- TaC (space group P63mc), neutral C vacancy (site 1 of 2), 32-atom cell: PW91 density of states within about 0.4 eV of the Fermi level 0.425 states/eV per atom
- Nb8As5P3 (space group P1): PBEsol density of states within about 0.4 eV of the Fermi level 0.285 states/eV per atom
- AgPtAu (space group C2/c, no. 15): LAK density of states within about 0.4 eV of the Fermi level 0.387 states/eV per atom
- 4H-Ag (space group P63/mmc), Pt substituting for Ag (site 1 of 2), 2.78% Pt: PBE (remark: doubtful) density of states within about 0.4 eV of the Fermi level 0.293 states/eV per atom
- Hf2TiCN2 (space group P3m1, no. 156), Se substituting for C (Se_C), on 1 of 4 sublattice sites: r²SCAN+rVV10 density of states within about 0.4 eV of the Fermi level 0.288 states/eV per atom
- Ni3Si (space group Pm-3m, no. 221), neutral Si-site vacancy (V_Si), 32 atoms/cell: PBEsol (remark: doubtful) density of states within about 0.4 eV of the Fermi level 0.744 states/eV per atom, spin polarisation near the Fermi level -14.67 %
- tetragonal WSi2 (space group I4/mmm), Cr substituting for W, 1 in 9: PBE density of states within about 0.4 eV of the Fermi level 0.139 states/eV per atom
- Ta5B6 (space group Cmmm): PBE density of states within about 0.4 eV of the Fermi level 0.256 states/eV per atom